diamond cubic Si (space group Fd-3m, no. 227), substitutional Te (Te_{Si}), charge +1, spin 1/2, about Td symmetry, nucleus: Si with 4 Si at 2.35 to 2.36 Å, 3.64 Å from the atom with the most spin, mean of 12 alike / DD-PBE0 on HSE06 geometries (remark: probably depends on the cell's size; sensitive to the k-mesh) / integrated spin magnetization in the atom's Voronoi volume 0.008 electrons